Simulation summary

HSE06 gives a defect pair of a Mg dopant on a Hf site and a W dopant on a Hf site in m-HfO2 (charge -1, spin 1/2, about C1 symmetry, nucleus: W with 7 O at 1.86 to 2.22 Å, part of the defect and with the most spin) (remark: transition-metal guests' couplings missed their lab check; much of the isotropic part may be the PAW potential's error; the PAW potential made test molecules' isotropic parts too large; the orbital term is left out, and may be large; the isotropic part lacks core polarization; in a test radical the isotropic part was over 25% off the all-electron value) a ¹⁸³W isotropic hyperfine coupling constant of -172 MHz.

PBEsol on HSE06 geometries gives W on Zr's site in monoclinic ZrO2 [P21/c] (charge 0, spin 1, about C1 symmetry, nucleus: W with 7 O at 2.02 to 2.20 Å, part of the defect and with the most spin) (remark: transition-metal guests' couplings missed their lab check; much of the isotropic part may be the PAW potential's error; the PAW potential made test molecules' isotropic parts too large; the orbital term is left out, and may be large; the isotropic part lacks core polarization) a ¹⁸³W isotropic hyperfine coupling constant of -104 MHz.

DD-PBE0 on HSE06 geometries predicts that Si on Hf's site next to W on Hf's site in HfZrO4 [Pc] (polar orthorhombic phase, Hf and Zr in alternate (001) planes, charge +1, spin 1/2, about C1 symmetry, nucleus: W with 7 O at 1.87 to 2.36 Å, part of the defect and with the most spin) (remark: transition-metal guests' couplings missed their lab check; much of the isotropic part may be the PAW potential's error; the PAW potential made test molecules' isotropic parts too large; the orbital term is left out, and may be large; the isotropic part lacks core polarization) has a ¹⁸³W isotropic hyperfine coupling constant of -198 MHz.

PBEsol on HSE06 geometries predicts that a defect pair of a Mg dopant on a Zn site and a W dopant on an In site in monoclinic InGaZnO4 [P2/m] (Ga and Zn ordered in rows, charge +2, spin 1/2, on the In site with 6 O at a mean 2.19 Å, about C1 symmetry, nucleus: W with 6 O at 1.92 to 2.04 Å, part of the defect and with the most spin) (remark: transition-metal guests' couplings missed their lab check; sensitive to the k-mesh; much of the isotropic part may be the PAW potential's error; the PAW potential made test molecules' isotropic parts too large; the orbital term is left out, and may be large; the isotropic part lacks core polarization) has a ¹⁸³W isotropic hyperfine coupling constant of -1.65 MHz.